First-principles data

NdInO3 (4H) (fully optimized at 0 GPa, P31c space group) was studied in r2SCAN+rVV10 (remark: not checked against measurements; the 4H hexagonal cell is probably only metastable; the 4H hexagonal cell's phonons weren't tested), where its mean distance between neodymium and its coordinating neighbours equals 2.402 Å, its effective CN of Nd atoms equals 5.8, its mean distance between indium and its coordinating neighbours equals 2.176 Å and its effective CN of In atoms equals 5.8.